r²SCAN run on KCoTiSe3 (space group P21/m) finished: electron effective mass along b = 0.51 m_e, electron mass 16° off the [101] direction = 2.1 m_e, electron mass 10° off the [10−1] direction = 8.3 m_e
HSE run on monoclinic Fe3Na5F14 (space group P21/c) finished: calculated bandgap = 4.67 eV
r²SCAN run on tetragonal Ru2MnTi3 (space group P4/mmm) finished: maximum ρλ over the transport axes = 73.7 ×10⁻¹⁶ Ω m²
r²SCAN run on rhombohedral GaAu4Mg2Y (space group R-3m) finished: λ at the reflectance dip = 670 nm, reflectance at the local minimum of the reflection spectrum = 65 %
r²SCAN run on AgMg(SO4)2 (space group C2/m) finished: E_above_hull = 11 meV atom⁻¹, energy of cohesion = 4.34 eV atom⁻¹, density = 3.66 g/cc
r²SCAN run on tetragonal CuNiCo (space group P4/nmm) finished: mean Bader effective charge QB of Co = 0.08 e, mean Bader effective charge QB of Ni = -0.10 e, mean Bader effective charge QB of Cu = 0.01 e
r2SCAN+rVV10 run on monoclinic C9H5AsS2 (space group P21/c) finished: E_form = 0.15 eV atom⁻¹
r²SCAN run on tetragonal SnPt4Ca2Sb3 (space group P-4m2) finished: avg. Bader vol. (Ca) = 14.9 Å3, avg. Bader vol. (Pt) = 26.2 Å3, avg. Bader vol. (Sn) = 21.2 Å3, avg. Bader vol. (Sb) = 23.0 Å3
r²SCAN run on MnPt6Zn5 (space group Cmmm) finished: absolute local spin moment on Mn including SOC = 4.04 μB
r2SCAN shifted to the HSE06 gap run on Ag3CrO4Cl (space group P4/nmm) finished: ordinary index no at 589 nm (E ⊥ c) = 2.59, n (E ∥ c, λ = 589 nm) = 2.54
r²SCAN run on La2MgIn (space group P4/mmm) finished: distance between the nearest lanthanum and indium atoms = 3.44 Å, distance between the nearest lanthanum and magnesium atoms = 3.44 Å
r²SCAN run on Ca2Y2Pd3 (space group R-3m) finished: Ca 3d partial density of states at the Fermi level per eV per Ca atom = 0.61, Y 4d partial density of states at the Fermi level per eV per Y atom = 1.16, Pd 4d partial density of states at the Fermi level per eV per Pd atom = 0.13
r²SCAN run on hexagonal Sn4Ir7B3 (space group P63/m) finished: avg. Bader vol. (Ir) = 17.8 Å3, avg. Bader vol. (Sn) = 17.0 Å3, avg. Bader vol. (B) = 6.4 Å3
r²SCAN run on AcCdIO6 (space group P312) finished: distance between the nearest iodine and oxygen atoms = 1.89 Å, distance between the nearest cadmium and oxygen atoms = 2.28 Å, distance between the nearest actinium and oxygen atoms = 2.53 Å
r2SCAN+U run on tetragonal V4MgO9 (space group P4/n) finished: electron effective mass m* = 13.00 m_e
HSE run on orthorhombic Mn8Ca6Sr2O23 (space group Pmm2) finished: largest absolute integrated magnetization in any Mn atomic sphere = 3.02 μB
r2SCAN+rVV10 run on TlHgAuTe2 (space group P2/c) finished: Tl 6s partial density of states at the Fermi level per eV per Tl atom = 0.019, Tl 6p partial density of states at the Fermi level per eV per Tl atom = 0.010, Hg 5d partial density of states at the Fermi level per eV per Hg atom = 0.003, Au 5d partial density of states at the Fermi level per eV per Au atom = 0.004, Te 5s partial density of states at the Fermi level per eV per Te atom = 0.00, Te 5p partial density of states at the Fermi level per eV per Te atom = 0.041
r²SCAN run on orthorhombic AgSr (space group Pnma) finished: R(450 nm) = 62 %, R(550 nm) = 60 %, R(633 nm) = 65 %, R(650 nm) = 65 %
r²SCAN run on tetragonal Ir2TiZrSr (space group I-4m2) finished: magnitude of CQ(Zr) = 42.2 MHz, frequency of the uppermost Zr NQR line = 12.6 MHz, Vzz(Ti) = 3.63 ×10²¹ V/m², ηQ(Ti) = 0.00, magnitude of CQ(Ti) = 21.7 MHz, frequency of the uppermost Ti NQR line = 4.65 MHz
r²SCAN run on tetragonal InZn4Ba2Si3 (space group P-4m2) finished: modulus of rigidity = 37.7 GPa, E = 93.9 GPa, ν = 0.25, density = 5.65 g/cc, bulk modulus of elasticity = 61.4 GPa, universal elastic anisotropy index = 0.11
r²SCAN run on B2 cobalt monosilicide finished: Co 3d PDOS per atom integrated over occupied states = 8.0, band center ε_3d − EF of occupied Co states = -3.46 eV, Si 3p PDOS per atom integrated over occupied states = 2.9, band center ε_3p − EF of occupied Si states = -6.49 eV
r2SCAN+rVV10 run on monoclinic Pu2UNa2S6 (space group C2/m) finished: valence band edge splitting ΔEv between spin channels = 2.06 eV, opposite-spin conduction band edge above the CBM = 0.92 eV
r²SCAN run on filled skutterudite Fe4NdP12 finished: interband part of Im ε(ω) at a photon energy of 3 eV = 17, interband part of Im ε(ω) at a photon energy of 5 eV = 19
r²SCAN run on cubic Mg24Er5 (space group I-43m) finished: modulus of rigidity = 24.1 GPa, E = 60.8 GPa, ν = 0.26, density = 3.37 g/cc, bulk modulus of elasticity = 42.5 GPa, universal elastic anisotropy index = 0.29
r²SCAN run on cubic ZnRu2Sb (space group Fm-3m) finished: distance between the nearest ruthenium and antimony atoms = 2.68 Å, distance between the nearest ruthenium and zinc atoms = 2.68 Å
r²SCAN run on trigonal Zn2Pt2ScLa (space group P-3m1) finished: density of states at the Fermi level with spin-orbit coupling = 0.83 per eV per atom, cohesive energy with SOC = 4.46 eV atom⁻¹
HSE run on monoclinic SrTlLiCl4 (space group P21/m) finished: calculated direct band gap = 5.65 eV, calculated energy gap including spin-orbit interaction = 5.11 eV, calculated smallest direct gap including spin–orbit coupling (SOC) = 5.33 eV
HSE run on triclinic VMgP2O7 (space group P-1) finished: largest absolute integrated magnetization in any V atomic sphere = 2.27 μB
r2SCAN+rVV10 run on rhombohedral CuTe3 (space group R-3m) finished: E_form = 0.05 eV atom⁻¹
r²SCAN run on monoclinic AuNi6Fe2 (space group C2/m) finished: cell volume per atom = 11.6 A^3/atom
r²SCAN run on trigonal ZrYSbO6 (space group P-31c) finished: energy separation ΔE to the next valence band = 0.00 eV
r²SCAN run on rhombohedral PaCsN2 (space group R-3m) finished: cell volume per atom = 20.1 A^3/atom